RPBE + transition-state theory with r2SCAN vibrations gives MoSi2 (I4/mmm, #139) (0.2 at.% excess Mo) (remark: the same calculation in r2SCAN missed its lab check on diffusion in compounds; may not be converged with the cell's size; a lower path may exist) a local Arrhenius slope −kB ∂ln D/∂(1/T) at 300 °C for net-transport, non-tracer D of Si along c of 1.94 eV, a log10 D_Si (cm²/s) at 100 °C, ∥ c, net transport, not tracer of -28.1, a log10 D_Si (cm²/s) at 300 °C, ∥ c, net transport, not tracer of -19.0 and a log10 D_Si (cm²/s) at 400 °C, ∥ c, net transport, not tracer of -16.5.